We ran rev-vdW-DF2//r2SCAN+rVV10 on the reaction HF(g) → HF(surface, split or whole) on SrO-ended tetragonal SrTiO3(001) after HF adsorption at 5.0 per nm² on the bare surface (1.21 nm² cell) (remark: not checked against measurements; a rebuilt layer, which a real surface needn't reach) and found that its ΔEr averaged over coverage from 0 to this value is -1.86 eV and its mean reaction energy between 2.5 nm⁻² and this coverage is -1.64 eV. When the reaction Ge-Se + HCl → Ge-Cl + H-Se of one molecule with one Ge-Se bond in amorphous phase of GeSe (at one 2.4 Å bond picked as typical, with the attacked Ge bonded to 2 Se and 2 Ge, and the leaving Se to 2 Ge at an angle of 96° to the bond, with the molecule beside it, before it reacts) is calculated with r2SCAN+rVV10 (remark: a learned potential made the glass), the Bader charge on the attacked Ge atom is 0.44 e, the partial charge (Bader) on the leaving Se is -0.50 e, the Bader charge on the Cl atom of the molecule is -0.46 e and the transferred-H Bader charge is 0.32 e. We ran HISS on C on Si's site next to interstitial Cl in diamond cubic Si in Fd-3m (net spin 0 μB at charge +1 and 1 μB at charge 0) and found that its total mass-weighted distortion ΔQ (+1/0) is 1.78 amu^½ Å and its maximum atomic displacement between charge states +1 and 0 is 0.23 angstrom. When an O atom (bonded to 1 In, 1 Ga and 1 Zn at 1.85 to 2.21 Å) in In-Ga-Zn oxide (amorphous, 3:1:1 metal atomic ratio) (defect-free, quenched sample 7) is calculated with HSE06 on r2SCAN geometries (remark: such values missed their lab check; a learned potential made the glass), the ¹⁷O quadrupolar coupling constant C_Q is 5.84 MHz. We ran ωB97M-V//ωB97X-D3(BJ) on the gas-phase dissociation Rh(iPr-amd)(C2H4)⁻ → Rh(iPr-amd)⁻ + C2H4 (iPr-amd: N,N'-diisopropylacetamidinato) (remark: not checked against measurements; a ground state's spin is unsure) and found that its D(0 K) is 2.43 eV. We ran PBE0-D3(BJ) on r2SCAN+rVV10 geometries on the reaction Si-C + H2S → Si-SH + H-C of one molecule with one Si-C bond in amorphous Si42C10O64 cell representing H-free SiOC with 9 at.% C (at one 1.88 Å bond picked as typical, with the attacked Si bonded to 2 O and 2 C, and the leaving C to 4 Si at angles of 87°, 109° and 139° to the bond) (remark: not checked against measurements; the glass is a bond-switching model) and found that its initial-state energy (molecule next to the bond) referenced to the free gas and the bare glass is -0.50 eV. When an extra Ti atom in fluorosilicate glass (SiOF) with 7% F (charge 0, mean over cells) is calculated with DD-PBE0 on r2SCAN geometries (remark: not checked against measurements; the glass is a bond-switching model; charge or spin leaves the guest in some cells; a lower path may be missing), the Em (10 Å, from lowest-energy site) is 2.31 eV. When an O atom (bonded to 2 In and 1 Ga; 2.94 Å from the defect) at interstitial H (charge -1; as a hydroxyl; nearest metals Ga at 2.3 Å, Ga at 2.4 Å, In at 2.7 Å, In at 2.8 Å and In at 3.0 Å) in In-Ga-Zn oxide (amorphous, 2:3:1 metal atomic ratio) is calculated with r2SCAN (remark: not checked against measurements; a learned potential made the glass; metals trap two of the electrons, and in HSE06 such forms are almost never as stable as charge +1; includes a lasting rearrangement of the glass; without the cell's charged background, about 0.2 eV higher per unit of positive charge; with the core hole its sign may differ), the O 1s binding energy shift without final-state effects, relative to the O average in the defect-free film is 0.40 eV and the initial-state oxygen 1s core-electron binding energy minus that of the same atom without the defect is 0.10 eV. We ran r2SCAN on cleavage on the (100) plane of indium(III) arsenide (InAs) in F-43m (cut between atomic planes 1.53 Å apart, with In outermost on one side and As on the other) and found that its decohesion energy without relaxation at a separation of 0.15 Å beyond the equilibrium interplanar spacing is 0.050 J m-2, its decohesion energy without relaxation at a separation of 0.3 Å beyond the equilibrium interplanar spacing is 0.187 J m-2, its decohesion energy without relaxation at a separation of 0.45 Å beyond the equilibrium interplanar spacing is 0.392 J m-2, its decohesion energy without relaxation at a separation of 0.6 Å beyond the equilibrium interplanar spacing is 0.646 J m-2, its decohesion energy without relaxation at a separation of 0.8 Å beyond the equilibrium interplanar spacing is 1.026 J m-2 and its decohesion energy without relaxation at a separation of 1.05 Å beyond the equilibrium interplanar spacing is 1.497 J m-2. When Ga_Al-F_O in θ-aluminium oxide (charge 0, spin 1/2, on the Al site with 4 O at a mean 1.77 Å and the O site with 3 Al at a mean 1.83 Å, about Cs symmetry) is calculated with DD-PBE0 on HSE06 geometries (remark: this charge is never the stable one), the net spin magnetization summed over all Al sites is 0.06 electrons, the net spin magnetization summed over all F sites is 0.12 electrons, the net spin magnetization summed over all Ga sites is 0.46 electrons and the net spin magnetization summed over all O sites is 0.36 electrons. When Cl loss from MoO2Cl2* to give MoO2Cl* and Cl* on the Si-terminated (110) facet of Mo3Si already carrying 14.8 H adatoms per nm² (1.35 nm² cell) is calculated with harmonic transition-state theory on optB88-vdW//rev-vdW-DF2 (remark: the same calculation in rev-vdW-DF2 missed its lab check on clean surfaces' barriers; the layer rearranges into a higher form than its reference, and a lower one may exist; an adsorbed state may be short-lived; may be too fast, as any rise to the separated fragments isn't counted), the log10 of the forward rate coefficient in s⁻¹ at 200 °C is 7.7, the log10 of the forward rate coefficient in s⁻¹ at 300 °C is 8.6 and the log10 of the forward rate coefficient in s⁻¹ at 400 °C is 9.3. We ran LAK on r2SCAN geometries on an In atom (bonded to 5 O; 2.74 Å from the defect) at an O vacancy holding two H (charge +2; as one H on metal and a hydroxyl; the missing O was bonded to 1 In, 1 Ga and 2 Zn; nearest metals Ga at 1.9 Å, Zn at 2.0 Å, In at 2.6 Å, Ga at 3.3 Å and Zn at 3.5 Å) in In-Ga-Zn oxide (amorphous, 1:1:4 metal atomic ratio) (remark: such values missed their lab check, which had only other elements; a learned potential made the glass; the structure isn't a minimum in HSE06) and found that its ¹¹⁵In C_Q is 274 MHz. We ran r2SCAN on an In atom (bonded to 5 O; 3.19 Å from the defect) at interstitial H (charge +1; as a hydroxyl; nearest metals Zn at 2.4 Å, Zn at 2.6 Å, Zn at 2.6 Å, Zn at 2.8 Å and Zn at 2.9 Å) in amorphous InZnO_x (In/Zn = 1/5) (remark: not checked against measurements; a learned potential made the glass; includes a lasting rearrangement of the glass; without the cell's charged background, about 0.2 eV higher per unit of positive charge; with the core hole its sign may differ) and found that its In 1s binding energy shift without final-state effects, relative to the In average in the defect-free film is 0.18 eV and its initial-state indium 1s core-electron binding energy minus that of the same atom without the defect is -0.03 eV. When polar orthorhombic (Pca21) HfO2 with Si on 6.25% of the cation sites and Ti on 6.25% of the cation sites (stress-free, one quasi-random Hf28Si2Ti2O64 cell, uniform polarization reversal through the tetragonal structure) is calculated with HSE06 on r2SCAN+rVV10 geometries (remark: the polar phase is strongly distorted; the tetragonal structure is distorted), the calculated band gap (at the transition state) is 4.81 eV. We ran PBEsol on vacancy-mediated Ge diffusion on the Sc sublattice in cubic scandium(III) oxide in Ia-3 (path: the lowest for long-range travel, charge -2) (remark: a rival form or path lies close; not checked against measurements) and found that its migration volume ΔVm = ∂Em/∂P is -2.0 Å³, its dE_m/dε for in-plane biaxial strain, (001) plane (ε > 0 in tension, min. over orientations) is -110 meV/%, its highest slope of migration energy vs. tensile biaxial strain in the (001) plane among hop orientations is 133 meV/%, its smallest signed change in migration barrier per unit tensile strain over all orientations, uniaxial stress along [110] is -103 meV/% and its largest (most positive) strain coefficient of the migration energy among orientations, under uniaxial tension along [110] is 92 meV/%. When one impact of a neutral 25 eV Xe atom on clean (-111) surface of monoclinic HfO2 (incident along the normal, on a line that passes 0.80 Å from O 1.2 Å below the top and 1.59 Å from Hf 1.2 Å below the top, slab at 0 K, depths below the host's highest atom, negative above it) is calculated with r2SCAN molecular dynamics (remark: one trajectory, not a mean), the kinetic energy (KE) of the bombarding particle after 60.2 fs is 7.96 eV, the kinetic energy (KE) of the bombarding particle after 80.1 fs is 3.93 eV, the kinetic energy (KE) of the bombarding particle after 163.8 fs is 2.27 eV, the kinetic energy (KE) of the bombarding particle after 220.8 fs is 3.79 eV, the kinetic energy (KE) of the bombarding particle after 247.8 fs is 3.99 eV and the kinetic energy (KE) of the bombarding particle after 301.6 fs is 4.01 eV. When tin-doped γ-InSe, R3m, with Sn substituting for 6.25% of the In atoms (1.1×10²¹ /cm³) (bulk layered crystal, periodic array of neutral dopants, site beside 3 Se and 1 In (in its layer's upper half, along z), at the undoped r2SCAN+rVV10 lattice, site symmetry 3m, no spin-orbit coupling) is calculated with LAK on r2SCAN+rVV10 geometries (remark: not checked against measurements; another form is close in energy, and other methods may prefer it; its carriers are neither clearly free nor bound), the EV(doped) − EV(undoped) with the host cores aligned is -0.047 eV, the spectral weight retained by the valence band edge is 98 %, the fraction of the valence band edge state on tin is 1.4 % and the minority-spin VBM minus majority-spin VBM is 0.011 eV. When a Zr atom (in C12H29O4Zr; bonded to 4 O, and to 2 O of the surface) of reacted Zr(OiPr)4 (turned into C12H29O4Zr (with H from the slab, on O)) on α-cristobalite SiO2(101) surface with 4.9 single silanol groups per nm² (coverage 0.61 per nm²) is calculated with r2SCAN+rVV10 (remark: other products may be lower), the length of the shortest zirconium–oxygen bond is 1.94 angstrom, the longest Zr–O bond length is 2.34 angstrom, the minimum Zr–O bond distance to the substrate is 2.11 angstrom, the Zr-O bond length to surface (max) is 2.54 angstrom and the vertical position with respect to the top non-H surface atom prior to adsorption is 1.5 angstrom. When SiHI2 on the Si-terminated PtSi(011) surface (axes b < a < c) with a precoverage of 17.7 Pt per nm² (1.58 nm² cell) is calculated with optB88-vdW//rev-vdW-DF2 (remark: the same calculation in rev-vdW-DF2 missed its lab check on clean surfaces; a pose with a barely broken bond is lower; an adsorbed state may be short-lived), the energy of formation from HI(g), SiH4(g) and H2(g) is -3.44 eV and the ΔΔE_ads vs. clean surface (positive = weaker binding) is -0.72 eV. When the cleavage of the Ta–O bond by H3PO4 in water for the TaO(OH)2-OTaO(OH)2 cluster model of Ta2O5 (3 further explicit waters, etchant at 1 mol/L, a path on which the metal first binds the new group) is calculated with ωB97M-V/SMD//B3LYP-D4 (remark: this method missed its lab check; the metal has fewer neighbors than in many solids, so may react far more easily than its film; the metal may hold too few waters; ωB97M-V's barriers on metals are below measured ones; forms with a further bridge, which can be much lower, were left out), the gas-phase electronic contribution to the activation free energy at 25 °C is 156.3 kJ mol⁻¹, the ΔΔG‡_solv (continuum model, 25 °C) is -92.8 kJ mol⁻¹, the ΔZPVE term in ΔG‡ (25 °C) is -3.1 kJ mol⁻¹, the thermal enthalpy contribution to ΔG‡ at 25 °C is -2.3 kJ mol⁻¹ and the −TΔ‡S (25 °C) is 2.4 kJ mol⁻¹. We ran RPBE//rev-vdW-DF2 on the reaction Rh(acac)(cod)* → Rh(acac)* + cod* on Rh(211) precovered with 1.1 acac per nm² (1.78 nm² cell, acac: acetylacetonate, cod: 1,5-cyclooctadiene) (remark: the barrier may be far too high, as the path may not begin at the reactant's lowest pose; close to its periodic image, so may depend on the cell's size; DFT didn't follow the whole path) and found that its transition-state energy referenced to the vapour-phase reactant is 1.30 eV. When Na_Cd-Cl_Te in cubic cadmium(II) telluride (charge 0, atom: Cl with 1 Na at 2.69 Å and 3 Cd at 2.86 to 2.88 Å, part of the defect) is calculated with HSE06 ΔSCF on r2SCAN geometries (remark: such values missed their lab check, which had only other elements), the Cl 2p XPS chemical shift vs. Cl on the Te site (q = +1) is -0.08 eV. We ran RPBE on rescaled r2SCAN geometries on a free-standing 1.17 nm thick (01-11) film of Ta2N in P-3m1 (15 atomic layers, both faces Ta-terminated and cut 0.18 Å above the next N layer, 300 K, current along [2-1-10]) (remark: not checked against measurements) and found that its Sharvin conductance per unit width is 9.94 G₀/nm, its ballistic electrical conductance divided by cross-section area is 0.652 ×10¹⁵ S/m², its Sharvin conductance per unit area relative to the bulk value is 0.960 and its σ/σ_bulk (same constant τ) is 0.655. We ran PBEsol on rescaled r2SCAN geometries on cleavage on the (101) plane of palladium monosilicide (PdSi) in Pnma (MnP-type structure, axes b < a < c, cut between atomic planes 0.85 Å apart, with Si outermost on both sides) (remark: not checked against measurements) and found that its relaxed work of separation W_sep in the 1×1 surface cell (both surfaces combined) is 2.92 J m-2, its rigid W_sep (both faces together, unrelaxed) is 3.46 J m-2 and its maximum traction under rigid separation (estimated at the r2SCAN peak-traction opening) is 26.2 GPa. We ran optB86b-vdW on r2SCAN geometries on dissolved Mn in molybdenum monophosphide (MoP) in P-6m2 (rich limits set by the pure elements or spontaneous vacancies, ignoring other compounds) (remark: not checked against measurements) and found that its Mo-rich equilibrium activation enthalpy of interstitial diffusion, with its most stable site as the zero of energy is 4.07 eV and its P-rich equilibrium activation enthalpy of interstitial diffusion, with its most stable site as the zero of energy is 5.45 eV. When the reaction W((CH3)3CN)2(N(CH3)2)2(g) + 12 O2(g) → W(s) + 12 CO2(g) + 15 H2(g) + 2 N2(g) is calculated with RPBE//rev-vdW-DF2 (remark: this method missed its lab check, putting depositions too far uphill), the reaction energy from total electronic energies is -41.82 eV, the Gibbs reaction energy at 200 °C, all gases at 1 bar each is -53.67 eV, the Gibbs reaction energy at 300 °C, all gases at 1 bar each is -55.58 eV and the Gibbs reaction energy at 400 °C, all gases at 1 bar each is -57.52 eV. We ran HSE06 on r2SCAN geometries on a Zn atom (bonded to 4 O at 1.95 to 2.07 Å) in In-Ga-Zn oxide (amorphous, 2:1:2 metal atomic ratio) (defect-free, quenched sample 6) (remark: such values missed their lab check; a learned potential made the glass) and found that its C_Q (e²qQ/h) of ⁶⁷Zn is 13.8 MHz. When the reaction AlH3(N(CH3)3)* → AlH2(N(CH3)3)* + H* on Al-terminated Al3Ta(110) precovered with 8.6 CH3O per nm² (1.4 nm² cell) is calculated with harmonic transition-state theory on optB88-vdW//rev-vdW-DF2 (remark: the same calculation in rev-vdW-DF2 missed its lab check on clean surfaces' barriers; an adsorbed state may be short-lived; it may split as it lands; the layer has a lower arrangement that the search missed; the surface itself rearranges; the layer rearranges into a higher form than its reference, and a lower one may exist; only an estimate, as no saddle converged; may be too fast, as any rise to the separated fragments isn't counted), the log10 of the forward rate coefficient in s⁻¹ at 200 °C is 5.1, the log10 of the forward rate coefficient in s⁻¹ at 300 °C is 6.0 and the log10 of the forward rate coefficient in s⁻¹ at 400 °C is 6.5. When Si_Hf-Si_Hf in hafnium orthosilicate (HfSiO4) in I4_1/amd (in its lowest form at each charge) is calculated with r2SCAN (remark: not checked against measurements), the Ω_rel at q = 0 is -10.9 Å³, the slope of the defect formation energy versus biaxial strain in the (001) plane (tensile positive) for charge state 0 is 116 meV/%, the dE_f/dε for uniaxial stress ∥ [100] (ε > 0 in tension, q = 0, min. over orientations) is -121 meV/% and the highest slope of formation energy vs. tensile strain among defect orientations, uniaxial stress along [100], charge 0 is 231 meV/%. We ran r2SCAN+rVV10//rev-vdW-DF2 on the decomposition of SiH2I2* to SiHI2* + H* over Co/Si-terminated CoSi(100) in the presence of coadsorbed PF3 (4.3 nm⁻²) (1.17 nm² cell) (remark: not checked against measurements; the slab's lower magnetic state isn't used) and found that its surface reaction energy ΔE, each adsorbate in its own cell is -0.22 eV. When a single W adatom on bare CoSi2(111), ending in a Si-Co-Si trilayer is calculated with transition-state theory on RPBE with r2SCAN+rVV10's prefactor (remark: the same calculation in r2SCAN+rVV10 missed its lab check on barriers), the hopping rate per path in the easiest direction at 25 °C is 1.5e-34 s⁻¹, the hopping rate per path in the easiest direction at 100 °C is 3.4e-25 s⁻¹, the hopping rate per path in the easiest direction at 250 °C is 1.6e-14 s⁻¹ and the hopping rate per path in the easiest direction at 400 °C is 1.3e-08 s⁻¹. When CH3O(a) → HCHO(a) + H(a) on the Ir(100) facet is calculated with rev-vdW-DF2 (remark: not checked against measurements), the surface reaction energy ΔE, each adsorbate in its own cell is -0.38 eV.